Computed values

optPBE-vdW gives the (10-10) facet of SrPd2Al in No. 166 (film thickness 10.0 Å) (remark: doubtful) a density of electronic states g(E) within roughly 0.2 eV on either side of the Fermi level of 0.505 states/eV per atom.